| Compound | Case | Method | Remark | 0 K bond dissociation energy [eV] |
|---|---|---|---|---|
| gas-phase dissociation BH2(OEt) → BH2 + OEt | - | r2SCAN-D4//ωB97X-D3(BJ) | not checked against measurements; a structure keeps a stray imaginary mode | 5.65 |
| the gas-phase dissociation RuH(PF3)3 → Ru(PF3)3 + H | - | ωB97M-V//ωB97X-D3(BJ) | not checked against measurements; a ground state's spin is unsure | 2.85 |
| gas-phase dissociation HMe-amd → CH3NCCH3 + NHMe | parent molecule: N,N'-dimethylacetamidine | CCSD(T)//ωB97X-D3(BJ) | not checked against measurements | 3.88 |
| gas-phase dissociation AlMe3(NCMe) → AlMe3 + MeCN | NCMe: acetonitrile | PBE0-D3(BJ)//ωB97X-D3(BJ) | not checked against measurements | 0.74 |
| SiF₂ + O channel of gas-phase SiOF₂ dissociation | - | CCSD(T)//ωB97X-D3(BJ) | not checked against measurements | 5.23 |
| NCl + H channel of gas-phase NHCl dissociation | - | B2GP-PLYP-D3(BJ)//ωB97X-D3(BJ) | not checked against measurements | 3.22 |
| gas-phase dissociation ZrEtCl → ZrEt + Cl | - | B2GP-PLYP-D3(BJ)//ωB97X-D3(BJ) | not checked against measurements; a ground state's spin is unsure | 5.33 |
| IrI₂ + I channel of gas-phase IrI₃ dissociation | - | B2GP-PLYP-D3(BJ)//ωB97X-D3(BJ) | not checked against measurements; includes a large, rough spin-orbit shift; a ground state's spin is unsure | 1.81 |
| InF + Cl channel of gas-phase InFCl dissociation | - | ωB97M-V//ωB97X-D3(BJ) | not checked against measurements | 1.74 |
| gas-phase dissociation PO(OMe)2 → P(OMe)2 + O | - | CCSD(T)//ωB97X-D3(BJ) | not checked against measurements | 5.38 |
| GaHI + H channel of gas-phase GaH₂I dissociation | - | B2GP-PLYP-D3(BJ)//ωB97X-D3(BJ) | not checked against measurements | 3.17 |
| the gas-phase dissociation MoCl2(OEt) → MoCl2 + OEt | - | r2SCAN-D4//ωB97X-D3(BJ) | not checked against measurements; a structure keeps a stray imaginary mode | 3.78 |